1. Ca2RuIr3Si4 in P-4m2, La substituting for Ca, 1 in 8: BEEF-vdW (remark: doubtful: it includes the strain energy of another functional's geometry) substitutional energy -0.80 eV
2. CaPtPdIn in F4̄3m, No. 216, Cd_Ca, 1 in 8: MACE-MPA-0 (machine-learned potential) substitutional energy 1.05 eV